| Formula | System | Method | Remark | ⁶⁷Zn C_Q [MHz] |
|---|---|---|---|---|
| InGaZnO$_{4}$ (amorphous, quench rate = 270 K/ps) | Zn atom (bonded to 4 O; 3.88 Å from the defect) at an O vacancy holding one H (charge -1; as H on metal; the missing O was bonded to 1 In, 1 Ga and 1 Zn; nearest metals Zn at 1.6 Å, In at 2.0 Å, Ga at 2.5 Å, Zn at 3.1 Å and Zn at 3.5 Å) | HSE06 on r2SCAN geometries | such values missed their lab check; a learned potential made the glass; it may ionize in a larger cell; metals trap two of the electrons, and in HSE06 such forms are almost never as stable as charge +1; includes a lasting rearrangement of the glass; the sign means little, as η is near 1 | 30.1 |